Calculated properties

crystal, case, method, remark, result
"titanium-doped HfO₂ in the polar Pca2_1 phase, Ti on 6.25% of cation sites", "(001) film, -2% biaxial strain, one Hf₃₀Ti₂O₆₄ SQS", r²SCAN+rVV10, -, "Q_Bader(Ti), mean 2.36 e; Q_Bader(Hf), mean 2.72 e; Q_Bader(O), mean -1.35 e"
InGaZnO₄ in the amorphous state, "Zn atom (bonded to 4 O; to 5 O without the defect; 3.45 Å from the defect) at interstitial H (charge +1; as a hydroxyl; nearest metals Ga at 2.4 Å, Ga at 2.5 Å, Zn at 2.7 Å, Ga at 3.0 Å and Ga at 3.1 Å)", LAK on r²SCAN geometries, such values missed their lab check; a learned potential made the glass, C_Q(⁶⁷Zn) 23.0 MHz
"InEt3 adsorbed on hydroxylated β-Ga2O3(010), with 5.8 terminal OH and 5.8 bridging OH per nm²", "coverage 0.73 per nm², intact", r²SCAN+rVV10, not checked against measurements, adsorbate binding energy Eb (more negative = stronger binding) -1.33 eV
reaction Ta((CH3)3CN)(NH)* → Ta((CH3)3CN)* + NH* on N-terminated ε-TaN(10-11), -, optB88-vdW//rev-vdW-DF2, this method puts whole depositions too far uphill, "surface reaction energy ΔE, each adsorbate in its own cell 0.20 eV"
clean 2×1 surface of pseudomorphic Si₀.₅Ge₀.₅(001) with the Si in-plane lattice parameter (in-plane strain −2.0%), "reaction GeH4(g) → GeH3* + H* (dissociative adsorption) at the two atoms of one dimer (bare Si and bare Si), periodic surface cell, 2.36 nm²", transition-state theory on HSE06-D3(BJ)//r²SCAN+rVV10, r2SCAN+rVV10 missed its lab check on barriers; one random arrangement of the alloy, log10 of the reaction rate per free site in s⁻¹ from the gas at 1 Torr and 400 °C 3.2; log10 of the reaction rate per free site in s⁻¹ from the gas at 1 Torr and 600 °C 3.1; log10 of the reaction rate per free site in s⁻¹ from the gas at 1 Torr and 800 °C 3.2; log10 of the reaction rate per free site in s⁻¹ from the gas at 1 Torr and 1000 °C 3.2; log10 of the rate constant in s⁻¹ from the adsorbed state at 400 °C 8.2; log10 of the rate constant in s⁻¹ from the adsorbed state at 600 °C 9.2
bare Si(001)-2×1 surface, "reaction BH3(g) → BH2* + H* (dissociative adsorption) at neighbouring atoms of two dimers in one row (bare Si and bare Si), periodic surface cell, 2.36 nm²", r²SCAN+rVV10, the path was followed in a higher electronic state, "ZPE contribution to the overall reaction energy, from the separated reactants to the product 0.08 eV"
"coherent Ni/TiN(100) film-substrate system, with Ni strained to the bare substrate", -, r²SCAN+rVV10, -, in-plane biaxial strain relative to the film's own bulk fcc (100) (positive = tensile) 21.9 %; in-plane misfit strain with respect to bcc (100) of the same atomic volume (positive in tension) 8.6 %
gas-phase reaction Si(CH3)3(N(CH3)2) → Si(CH2)(CH3)(N(CH3)2) + CH4, -, CCSD(T)//PBE0-D3(BJ), not checked against measurements, "heat of reaction, ΔH, at 298 K 197.6 kJ mol⁻¹"